Simulation summary

## interstitial O near the interface of Hf0.5Zr0.5O2/SiO2 on Si(001), 1.9 Å into the amorphous Hf0.5Zr0.5O2 from interface 2, the first interface of SiO2 with Hf0.5Zr0.5O2, bonded to 2 Hf + 1 O at charge 0, bonded to 2 Hf + 1 Zr at charge -2, Fermi level at the VBM of Si, against O2 molecules
HISS results
remark: one site in one model; not checked against measurements
ΔH<sub>f</sub> (q = 0): 0.27 eV
ΔH<sub>f</sub> (q = -2): -2.11 eV

## Me-amd adsorbed on Ru(10-15) precovered with 3.0 O per nm², 1.35 nm² cell, Me-amd: N,N'-dimethylacetamidinate
RPBE//rev-vdW-DF2 results
remark: the same calculation in rev-vdW-DF2 missed its lab check on clean surfaces
ΔE<sub>f</sub> (vs. CH<sub>4</sub>(g), NH<sub>3</sub>(g), H<sub>2</sub>(g)): 4.56 eV
ΔΔE_ads vs. clean surface (positive = weaker binding): 0.53 eV

## interstitial O near the amorphous Al<sub>2</sub>O<sub>3</sub>/β-Ga<sub>2</sub>O<sub>3</sub>(-201) interface, 3.1 Å into the amorphous Al2O3 from interface 1, bonded to 2 Al + 1 O at charge +2, bonded to 3 Al at charge -2, Fermi level at the VBM of β-Ga2O3, against O2 molecules
HSE06 hybrid DFT results
remark: one site in one model; not checked against measurements
ΔH<sub>f</sub> (q = 0): 1.38 eV
ΔH<sub>f</sub> (q = -2): 7.23 eV

## N on O's site in amorphous InGaZnO4 of low density (4.75 g/cm³), at an O site originally bonded to Ga at 1.84 Å, In at 2.04 Å, In at 2.11 Å, Fermi level at the conduction band minimum, against ½N2 and ½O2
DD-PBE0 results
remark: a learned potential made the glass; not checked against measurements, and a related check on crystals missed; one site in one model
charged-state formation energy (q = +1): 5.77 eV

## H interstitial near the Al<sub>2</sub>O<sub>3</sub>/4H-SiC(0001) interface, 2.4 Å into the amorphous Al2O3 from interface 2, the C face, (000-1), of 4H-SiC against Al2O3, bonded to 1 O at charge +1, bonded to 2 Al at charge -1, Fermi level at the VBM of 4H-SiC, against H2 molecules
HISS results
remark: one site in one model; its depth differs with its charge; not checked against measurements
ΔH<sub>f</sub> (q = +1): -1.83 eV
ΔH<sub>f</sub> (q = -1): 2.48 eV

## H* on Si-terminated NiSi<sub>2</sub>(111) pre-covered with 15.6 Si nm⁻², slab cell with a surface area of 1.15 nm²
r²SCAN+rVV10//rev-vdW-DF2 results
remark: the same calculation in rev-vdW-DF2 missed its lab check on clean surfaces
ΔE<sub>form</sub>, H<sub>2</sub>(g) reference: -0.18 eV
ΔΔE_ads vs. clean surface (positive = weaker binding): 0.23 eV

## HfHNF* on Hf/N-terminated HfN(100)
optB88-vdW//rev-vdW-DF2 results
remark: the same calculation in rev-vdW-DF2 missed its lab check
formation energy relative to Hf(s), HF(g), NH<sub>3</sub>(g) and H<sub>2</sub>(g): -3.78 eV

## Al(acac) adsorbed on Al/Cu-terminated η2-CuAl(001) (axes b < c < a), acac: acetylacetonate
RPBE//rev-vdW-DF2 results
remark: the same calculation in rev-vdW-DF2 missed its lab check
formation energy relative to Al(s), CH<sub>4</sub>(g), H<sub>2</sub>O(g) and H<sub>2</sub>(g): 4.95 eV

## Cu(CH3N(CH2)CH2CH(CH3)O) adsorbed on Al/Cu-terminated θ-CuAl2(101)
RPBE//rev-vdW-DF2 results
remark: the same calculation in rev-vdW-DF2 missed its lab check; the surface itself rearranges
formation energy relative to Cu(s), CH<sub>4</sub>(g), NH<sub>3</sub>(g), H<sub>2</sub>O(g) and H<sub>2</sub>(g): 5.34 eV

## H_i in amorphous SnO<sub>2</sub>, mean over 3 sites with 3 Sn around the hydroxyl's O, Fermi level at the conduction band minimum, against ½H2
HSE06 hybrid DFT results
remark: a learned potential made the glass; not checked against measurements
charged-state formation energy (q = +1): -1.27 eV

## CH3CH2CH adsorbed on Al-terminated D023-ZrAl3(110)
optB88-vdW//rev-vdW-DF2 results
remark: the same calculation in rev-vdW-DF2 missed its lab check
formation energy ΔE<sub>f</sub> with respect to gaseous CH<sub>4</sub> and H<sub>2</sub>: 1.56 eV

## H_i in the interfacial region of SiO<sub>2</sub> on Si(111), 0.1 Å from interface 1 on the amorphous SiO<sub>2</sub> side, Fermi level at the Si VBM, H<sub>2</sub> molecules as reference, 2 Si neighbours (q = +1), 1 Si neighbours (q = -1)
r2SCAN meta-GGA results
remark: one site in one model; its rebonding leaves an atom further out short of a bond; not checked against measurements
ΔH<sub>f</sub> (q = -1): 1.28 eV